Calculated properties

K₃InNb₂O₈ (space group P-3m1) was studied in PBEsol, where its electron effective mass equals 0.99 m0.

Within evGW0@r2SCAN, ordered In₀.₅Al₀.₅N (space group R3m) (+1.5% biaxial strain in the (10-10) plane) is found to have a computed Eg (direct) of 1.811 eV. As measured, In0.5Al0.5N (alloy, wurtzite, P63mc) has an optical gap of 2.56 eV (film, sputtered on sapphire, degenerate n-type 10^20-10^21 cm-3, Burstein-Moss shifted).

NbIrCo (space group P6₃/mmc) (at 4 GPa) was studied in LDA, where its N(E) within ~0.2 eV of EF equals 0.749 states/eV per atom.

In2AlNAs2 (space group P3m1) was studied in N12, where its N(E) within ~0.2 eV of EF equals 0.102 states/eV per atom.

ZnAlAsS (space group R3m) was studied in PBEsol, where its computed energy gap equals 1.16 eV.

Within PBEsol, Ga₃AlP₃N (space group R3m) is found to have an atomic volume of 17.6 Å^3/atom.

delta-WN was studied in HSE12s, where its computed energy gap equals 0.00 eV.

Within PBEsol, AuSnSb (space group F-43m) (remark: without LO-TO splitting) is found to have an ω_max(Γ) of 101 1/cm.

Ga2Al2P3Sb (space group Cm) was studied in PBEsol, where its ΔEf equals -0.35 eV per atom.

ordered Ag₂ZnSiSe₁.₅S₂.₅ (space group P1) (+1.5% uniaxial strain along [100]) was studied in PET-OMAD-S (machine-learned potential), where its atomic volume equals 21.5 Å^3/atom.

Zr₂TaB₆ (space group P6/mmm) was studied in SevenNet-0 (machine-learned potential), where its wavenumber of the lowest-lying optical phonon at the Brillouin zone centre (negative if imaginary) equals 124.4 1/cm.

Ti₃Mo₃PdAl (space group R3) was studied in PET-MAD-S 1.6 (machine-learned potential), where its bulk modulus equals 171 GPa.

Within HSE06, Zr2TiCu (space group P4/mmm) is found to have a bulk modulus of 110 GPa.

kotulskite (PdTe) was studied in HSE06, where its wavenumber of the lowest-lying optical phonon at the Brillouin zone centre (negative if imaginary) equals 77.64 1/cm.

Within SevenNet-0 (machine-learned potential), CrB-type CaSi (space group Cmcm) (-3% uniaxial strain along [100], other dimensions held) is found to have a strain energy of 5.615 meV/atom and an applied uniaxial stress (σ > 0 for tension) of -2.513 GPa.

Within PBEsol+D3, Mg₄Hg₂Te₃S₃ (space group P1) is found to have a hole effective mass mh* harmonically averaged over directions of 0.369 m0 and a ΔH_mix relative to Mg₂HgTe₃ (Cc) and Mg₂HgS₃ (Cc) of 30.11 meV/atom.

ScRh₂Ni (space group P4/mmm) was studied in r2SCAN, where its density equals 9.167 g/cc, its mean NN distance equals 2.680 angstrom, its unit cell dimension a equals 3.911 angstrom, its lattice parameter c equals 3.664 angstrom and its average distance from the Ni site to its 12 nearest neighbors equals 2.708 angstrom.

Mg₄PdSn (space group I422) was studied in HSE06, where its computed energy gap equals 0.00 eV.

Within HSE06, CaSWO₆ (space group P3) is found to have an atomic volume of 13.8 Å^3/atom.

CoPtCu (space group P4/nmm) was studied in PBEsol, where its second-order elastic constant C13 equals 188.0 GPa, its second-order elastic constant C33 equals 259.1 GPa, its second-order elastic constant C44 equals 129.6 GPa, its largest atomic spin magnetic moment equals 1.801 Bohr magnetons, its Hill-averaged Poisson ratio equals 0.316 and its longitudinal wave speed cL in a polycrystal equals 4.958 km s⁻¹.

A15 Cr₃Si (-1.2% biaxial strain in the (110) plane) was studied in HSE06, where its wavenumber of the lowest-lying optical phonon at the Brillouin zone centre (negative if imaginary) equals 225.7 1/cm.

Within TM, CrB-type WB (+1% uniaxial strain along [001]) is found to have a N(E) within ~0.2 eV of EF of 0.389 states/eV per atom, a Fermi-surface average of vF of 6.691 10⁵ m/s, a strain energy of 1.284 meV/atom and an applied uniaxial stress (σ > 0 for tension) of 4.141 GPa.

Ga₅N₂PSbAs (space group Cm) was studied in PBEsol (remark: without LO-TO splitting), where its ω_max(Γ) equals 535 1/cm.

ordered Sc₀.₂In₀.₆Ga₀.₂N (space group R3m) was studied in PBEsol (remark: doubtful), where its phonon thermal conductivity along the c-axis at 300 K equals 22.01 W/(m K).